Calculated properties

| crystal | space group | system | method | remark | initial-state term of ΔEB(O 1s) (defective minus perfect crystal) [eV] |
|---|---|---|---|---|---|
| Hf1 O4 Si1 | I4₁/amd, no. 141 | Hf vacancy defect, charge 0, atom: O with 1 O at 1.49 Å and 1 Si at 1.70 Å, 1.9 Å from the defect | r2SCAN ΔSCF | such values missed their lab check | 2.01 |